Simulation summary

* Hf3GeO8 (space group I-42m): r²SCAN heat of formation -3.30 eV per atom
* Sr2CaTi3O9 (strontium calcium titanium oxide) (space group P4/mmm): HSE06 heat of formation -3.25 eV per atom
* Ca2Zr3O8 (space group C2/m): HSE06 heat of formation -3.43 eV per atom
* Ba2CaRh intermetallic (space group Immm): r2SCAN+rVV10 heat of formation -0.20 eV per atom
* AgCdInS3 (silver cadmium indium sulfide) (space group Cm): r2SCAN+rVV10 heat of formation -0.61 eV per atom
* Ho3CrO6 (holmium chromium oxide) (space group R-3): r²SCAN heat of formation -3.57 eV per atom
* SnAs4S7 (space group P-3m1): HSE06+D3 heat of formation -0.10 eV per atom
* LaCrSe3 (lanthanum chromium selenide) (space group Pnma): r²SCAN heat of formation -1.60 eV per atom
* AuGa intermetallic (space group Pnma): r²SCAN heat of formation -0.22 eV per atom
* Fe3Al13 (space group R3c): r²SCAN heat of formation -0.16 eV per atom
* LaSeS (space group P21/c): r2SCAN+rVV10 heat of formation -2.13 eV per atom
* Mg2Ag6Sb (magnesium silver antimonide) (space group P42/mnm): r²SCAN heat of formation -0.11 eV per atom
* LiGeBO4 (space group I-4): r²SCAN heat of formation -2.26 eV per atom
* omega-RuCu2Al7: r²SCAN heat of formation -0.35 eV per atom
* L11 PdAg (space group R-3m): r²SCAN heat of formation -0.07 eV per atom
* Zn3BeO4 (zinc beryllium oxide) (space group I-42m): r²SCAN heat of formation -1.93 eV per atom